Q: What does LAK with a full core hole on r2SCAN geometries give for an O atom (neighbours Ga at 1.81 Å (which has 4 O), In at 2.10 Å (5 O), In at 2.19 Å (6 O); 2.87 Å from the defect) at an O vacancy (charge +2; the missing O was bonded to 1 In, 1 Ga and 1 Zn; nearest metals Zn at 2.1 Å, Ga at 2.7 Å, In at 2.9 Å, Zn at 3.4 Å and Ga at 3.5 Å) in amorphous In-Ga-Zn oxide (In:Ga:Zn = 1:2:1) (1 eV broadening, energy scale calibrated to ZnO's measured peak) (remark: not checked against measurements; a learned potential made the glass; includes a lasting rearrangement of the glass)?
A: The X-ray absorption cross-section σ at O K-edge peak 1 of 3 is 0.94 Mb, the peak absorption cross section at the oxygen K edge (2nd peak out of 3) is 0.88 Mb and the O K-edge XANES peak cross-section (peak 3 of 3) is 0.32 Mb.